At the HSE06 level, Ba6TeSe3S2 (C2/m) shows a computed smallest direct gap of 2.59 eV, a computed electronic band gap Eg with SOC included of 2.35 eV and a computed direct band gap with SOC of 2.40 eV. According to r2SCAN, the 119Sn Mössbauer spectrum of Ba5Ga5Sn (P-6m2) has a Sn IS vs. CaSnO3 or SnO2 of 1.94 mm/s, a QS(Sn) of -0.06 mm/s, an electric field gradient Vzz at Sn of 0.72 ×10²¹ V/m² and an electric field gradient asymmetry η at the tin nucleus of 0.00. According to r2SCAN, AlVGe (P3_212, #153) has an electric field gradient Vzz at V of -1.95 ×10²¹ V/m², an electric field gradient asymmetry η at the vanadium nucleus of 0.23, a modulus of the vanadium nuclear quadrupole coupling e²Qq/h of 2.46 MHz, a frequency of the uppermost V NQR line of 0.524 MHz, an electric field gradient Vzz at Al of -2.08 ×10²¹ V/m² and an electric field gradient asymmetry η at the aluminum nucleus of 0.05. According to r2SCAN, CaSiP2 (I-42d) has a volume of 21.7 A^3/atom. At the r2SCAN shifted to the HSE06 gap level, MgSeO4 (Pnma, #62) shows a RI at 589 nm (along a) of 1.70, a nb(589 nm) of 1.73 and a refractive index along the c axis at 589 nm of 1.71. According to r2SCAN, Nb4TaZr (C2/m, #12) has an intraband plasma frequency of 6.10 eV, a square root of the mean-square Fermi velocity of 4.12 ×10⁵ m/s, a λ × ρ0 of 5.86 ×10⁻¹⁶ Ω m², a minimum plasma frequency of 5.17 eV, a largest intraband plasma frequency of 6.81 eV and a ρ0λ along the best axis of 4.64 ×10⁻¹⁶ Ω m². At the r2SCAN level, Hf2TiZn5 (I4/mmm) shows a D(EF) with spin-orbit interaction of 0.36 per eV per atom and a cohesive energy including spin-orbit coupling of 3.20 eV per atom. According to r2SCAN, IrTiBaO6 (P312, #149) has an n-type DOS effective mass of 5.0 m_e, an effective density of states for electrons at room temperature of 2.8e+20 cm^-3, a gap to the next-higher conduction band in the same spin channel of 0.13 eV, a hole effective mass of 10 m_e, a valence band DOS mass of 14 m_e and a hole effective density of states (Nv) at room temperature of 1.3e+21 cm^-3.